Co2PtNi2Al5, (101)-oriented film, about 8 Å thick (on the ordered crystal's own axes), with Fe for the outermost Al / PBEsol / DOS near E_F (about ±0.2 eV) 0.746 states/eV per atom / spin polarisation of the electronic states near the Fermi level -27.43 % / maximum spin magnetic moment on a single atom 3.015 μ_B
Y3Te2Se in I4/mmm, (110) surface, 11.8 Å film / TASK / DOS near E_F (about ±0.2 eV) 0.363 states/eV per atom
Nb2MoCo in Fm-3m / optPBE-vdW / DOS near E_F (about ±0.2 eV) 0.809 states/eV per atom / average Fermi velocity 3.340 10⁵ m/s / spin polarisation of the electronic states near the Fermi level 35.52 % / maximum spin magnetic moment on a single atom 0.966 μ_B
(11-20) In5P4As surface in R-3m, 5.8 Å film / HISS / DOS near E_F (about ±0.2 eV) 0.425 states/eV per atom